Calculated properties

When a CdAs2(100) slab [Pna21] (film 10.3 angstroms in thickness) is calculated with DFT (LDA), the ionization potential is 4.79 eV.

When the (100) surface of Cu2MnSiS4 [I-42m] (5.3 Å film) is calculated with DFT-PBEsol, the ionization potential is 5.14 eV.

When the (10-11) surface of ilmenite-type MgGeO3 [R-3] (4.1 Å film) is calculated with vdW-DF-cx, the ionization potential is 5.41 eV.

We ran DFT (r2SCAN) on a Ba2Si(001) slab [Pnma] (film 14.9 angstroms in thickness) and found that its ionization potential is 2.02 eV.

When the (001) surface of NaO2Cl [C2/c] (11.4 Å film) is calculated with hybrid DFT (HSE06), the ionization potential is 5.81 eV.

When the (11-20) surface of RhAl3S6 [R-3] (12.0 Å film) is calculated with DFT (r2SCAN), the ionization potential is 6.56 eV.

When a Sr3P2(10-10) slab [P-3m1] (film 13.2 angstroms in thickness) is calculated with hybrid DFT (HSE06), the ionization potential is 3.66 eV.

When a Tl2SeI4(101) slab [I4/mmm] (film 11.7 angstroms in thickness) is calculated with HISS, the ionization potential is 6.16 eV.

When a NbVO5(100) slab [P4/nmm] (film 13.5 angstroms in thickness) is calculated with PBEsol+U, the ionization potential is 7.45 eV.

When a KNaZnO2(001) slab [C2/c] (film 4.4 angstroms in thickness) is calculated with DFT-PBEsol, the ionization potential is 3.74 eV.

We ran DFT-PBEsol on the (010) surface of CsRbHOCl [Cm] (8.6 Å film) and found that its ionization potential is 3.78 eV.

We ran DFT (LDA) on the (100) surface of BeCdSe2 [Pmn21] (11.7 Å film) and found that its ionization potential is 6.04 eV.

We ran DFT (LDA) on the (10-10) surface of Ga3As2Sb [P31m] (12.3 Å film) and found that its ionization potential is 4.99 eV.

When an AgHgSI(010) slab [P212121] (film 3.8 angstroms in thickness) is calculated with TASK, the ionization potential is 5.77 eV.

We ran DFT (r2SCAN) on a KMnCl3(100) slab [P4/mbm] (film 10.3 angstroms in thickness) (remark: not the ground state) and found that its ionization potential is 5.90 eV.

When an In2GaAsSb2(100) slab [I-4m2] (film 6.6 angstroms in thickness) is calculated with DFT-PBEsol, the ionization potential is 4.53 eV.

We ran hybrid DFT (HSE06) on a BaCF(010) slab [C2/m] (film 10.8 angstroms in thickness) and found that its ionization potential is 4.82 eV.

We ran DFT-PBEsol on a BaPdS2(110) slab [Cmcm] (film 17.0 angstroms in thickness) and found that its ionization potential is 3.36 eV.

We ran HSE12s on the (010) surface of α-PbO2 [Pbcn] (5.9 Å film) and found that its ionization potential is 8.79 eV.

When a two-dimensional (2D) nanosheet of ScAgP2Se6 [P-31c] (3 ML) is calculated with r2SCAN+D3(BJ), the ionization potential is 5.88 eV.

We ran hybrid DFT (HSE06) on the (110) surface of ZnGeN2 [I-42d] (4.8 Å film) and found that its ionization potential is 6.44 eV.

When a RbZnP(11-20) slab [P-6m2] (film 6.1 angstroms in thickness) is calculated with DFT (r2SCAN), the ionization potential is 3.70 eV.

We ran MS0 on a BaV2O6(010) slab [C2/m] (film 3.7 angstroms in thickness) and found that its ionization potential is 7.16 eV.

When a sheet of PtSSe [R-3m] (1 layer) is calculated with r2SCAN+rVV10 (remark: doubtful), the ionization potential is 5.92 eV.

We ran DFT-PBEsol on an ordered KTe0.5Se1.5(001) slab [P21/c] (film 18.8 angstroms in thickness) and found that its ionization potential is 5.30 eV.

When a LiCaCoH6(110) slab [F-43m] (film 7.1 angstroms in thickness) is calculated with hybrid DFT (HSE06), the ionization potential is 6.70 eV.

When an ordered Cs0.6Rb0.4I(100) slab [C2/m] (film 22.9 angstroms in thickness) is calculated with DFT (LDA), the ionization potential is 4.94 eV.

When a RbCu2I3(001) slab [Pnma] (film 16.6 angstroms in thickness) is calculated with DFT (r2SCAN), the ionization potential is 5.33 eV.

We ran optB86b-vdW on the (001) surface of Ca5Se4Te [I4/m] (11.9 Å film) and found that its ionization potential is 4.92 eV.

When a CsCuF3(101) slab [P4/mbm] (film 11.7 angstroms in thickness) is calculated with r2SCAN+D3(BJ), the ionization potential is 6.09 eV.

When a Sr2VN3(001) slab [C2/c] (film 12.2 angstroms in thickness) is calculated with r2SCAN+rVV10, the ionization potential is 4.01 eV.

We ran DFT (r2SCAN) on a (101) thin film of PtTe (thickness ≈ 14 Å) and found that its ionization potential is 4.91 eV.